Calculated properties

compound, symmetry, system, method, remark, result
NdAgZn2, Pnma, -, r²SCAN, -, ratio of the second-greatest to the greatest of the three principal plasma energies 0.89; share of sunlight that a flat surface absorbs 37 %; transmittance of daylight through a film 10 nm thick 27 %; plasmonic quality −ε1/ε2 at 300 nm 0.287; reflectance at 300 nm 47 %; contrast of the reflectance between polarisations at 300 nm 3 points
Zr5C4N, R-3m, -, "r2SCAN, harmonic", -, top of the phonon spectrum by r2SCAN 673 cm⁻¹; lowest phonon among the waves that double the cell (negative if imaginary) by r2SCAN 59 cm⁻¹; ratio of the lowest phonon gap's upper edge to its lower by r2SCAN (1 if there is no gap) 1.079
cubic perovskite KPaO3, -, -, r²SCAN, -, bulk modulus 144 GPa
hexagonal lithium zinc antimonide, -, "temperature: 300, mass of: Li, mass: 1.0", "Boltzmann equation in r2SCAN, with Li's mass set to 1", -, "share of the lattice thermal conductivity that is tunnelling between modes at 300 K by the Boltzmann equation in r2SCAN, with one element's mass changed 2.91 %; share of the heat-carrying phonons' scattering that is by four-phonon collisions at 300 K by the Boltzmann equation in r2SCAN, with one element's mass changed 16.4 %; free path beyond which half of the heat is carried at 300 K by the Boltzmann equation in r2SCAN, with one element's mass changed 20.5 nm; lattice thermal conductivity along a at 300 K by the Boltzmann equation in r2SCAN, with one element's mass changed 3.86 W/(m K); lattice thermal conductivity along b at 300 K by the Boltzmann equation in r2SCAN, with one element's mass changed 3.86 W/(m K); lattice thermal conductivity along c at 300 K by the Boltzmann equation in r2SCAN, with one element's mass changed 4.65 W/(m K)"
GaN (gallium(III) nitride), -, -, DD-RSH-CAM with spin-orbit coupling, -, calculated excess of the least direct gap over the band gap by DD-RSH-CAM 0.00 eV
Ba2Ru3O8, C2/m, -, HSE, -, calculated least direct gap 1.95 eV
ScAlN2, Pna21, -, r²SCAN, -, formation energy -1.73 eV per atom
MgBe2Se3, Cc, -, r²SCAN, -, shear modulus 36 GPa; Young's modulus 91 GPa
mullite-type Bi2Al4O9, -, -, the Bethe-Salpeter equation for an X-ray absorption spectrum (on r2SCAN's bands), -, cross-section at the first peak of the O K edge by the Bethe-Salpeter equation 1.19 Mb
Y3GaO, Cmcm, -, r²SCAN, -, width of the hyperbolic range of photon energy 0.11 eV; chroma C* 5; lightness L* 74.2; redness a* -1; yellowness b* 5; least plasma energy over polarisations 0.72 eV
Cu2Ga2Te3Se, C2, -, HSEsol, -, calculated band gap 1.35 eV
AgCuAl2S4, I-4, temperature: 300, Boltzmann equation in r2SCAN+rVV10, -, "mean lattice thermal conductivity at 300 K by the Boltzmann equation in r2SCAN 2.08 W/(m K); lattice thermal conductivity in r2SCAN with dispersion forces at 300 K in the worst direction 1.89 W/(m K); ratio of the lattice thermal conductivity in r2SCAN with dispersion forces at 300 K in the best direction to that in the worst 1.15; mean width of the phonons, as a share of their frequency, in r2SCAN with dispersion forces at 300 K 3.1 %; share of the lattice thermal conductivity that is tunnelling between modes at 300 K by the Boltzmann equation in r2SCAN 6.65 %"
ScNbSi, Pnma, -, r²SCAN, -, formation energy -0.64 eV per atom
Sr2BiTaO6, C2/m, -, G0W0 with spin-orbit coupling, -, calculated band gap 3.20 eV
Ni3InGe2, P6/mmm, compare: mixture, RPBE, -, band gap in RPBE 0.00 eV
(110) FeCo surface, Fd-3m, -, r²SCAN, -, surface energy 2.55 J/m²
tetragonal spinel lithium zinc niobate, -, "gap: own, wavelength: 589, thickness: 500", "r2SCAN with independent particles and r2SCANh's gap, at long wavelengths", -, long-wave refractive index by independent particles 2.051; long-wave birefringence by independent particles 0.006
Ti3SnO8, P2, -, "a calculation of effective masses (r2SCAN on HSE06's structure, without spin-orbit coupling)", -, "distance from the electrons' edge to the other spin's 0.00 eV; electrons' distance to the next band at their edge 0.40 eV; holes' least distance to the next band, among the states near their edge 0.06 eV; hole mass in the lightest direction 2.30 mₑ; hole mass in the heaviest direction 5.49 mₑ; distance from the holes' edge to the other spin's 0.00 eV"
Nb3MoSe2S6, Imm2, -, "r2SCAN, from the optical spectrum", -, plasma energy of the free electrons 2.42 eV
Ba2Cu6P3, P-62m, -, r2SCAN+rVV10, -, density 5.77 g/cm³; energy above competing phases 42 meV/atom; cohesive energy 4.14 eV/atom; states at Fermi level 0.14 per eV per atom
Ca3N, P63/mcm, -, r2SCAN+rVV10, -, least plasma energy over polarisations 2.79 eV; ratio of the second-greatest to the greatest of the three principal plasma energies 0.66; share of sunlight that a flat surface absorbs 46 %; transmittance of daylight through a film 10 nm thick 83 %; plasmonic quality −ε1/ε2 at 1064 nm 1.55; reflectance at 1064 nm 82 %
Mg3ZnSe4, P-43m, -, r²SCAN, -, density 3.72 g/cm³; energy above competing phases 15 meV/atom; cohesive energy 3.39 eV/atom
HfCoGa, P-62m, -, r²SCAN, -, formation energy -0.51 eV per atom
Zn2GeSiAs4, I-4, -, HSE, -, net magnetic moment 0.00 μB per atom
BaZn, Pm-3m, -, r²SCAN, -, formation energy -0.16 eV per atom
CdI2-type germanium(II) iodide, P-3m1, -, "PBEsol, with the gap widened to HSE06's", -, electronic permittivity with the gap widened to HSE06's 7.5; static permittivity with the gap widened to HSE06's 28.3
Ca2BiF, Cmcm, "temperature: 900, bands: hse06, carriers: electrons, doping: 19", phonons at Γ and the response to a field (r2SCAN), -, "static permittivity, as AMSET was given it 17.8; polar phonon's effective energy 27 meV"
MgZnSi2P4, I-4, -, r²SCAN, -, lattice thermal conductivity in its best direction at 300 K by the Boltzmann equation in r2SCAN 19.56 W/(m K); rise in the lattice thermal conductivity in r2SCAN at 300 K with one isotope of each element 3.17 %
(010) LaMg4Ni surface, Pmma, no spin, r²SCAN, -, surface energy 0.92 J/m²
Mn2VAl, Fm-3m, -, r²SCAN, -, density 5.62 g/cm³; energy above competing phases -32 meV/atom; cohesive energy 4.04 eV/atom; states at Fermi level 0.42 per eV per atom
Y4Mg3Zn, P4/mmm, -, r²SCAN, the magnetic order is undecided, largest atomic moment 0.12 μB; magnetisation 0.02 T; size of the spin polarisation at Fermi level 5 %
C15 HfNi2, -, -, r²SCAN, -, bulk modulus 195 GPa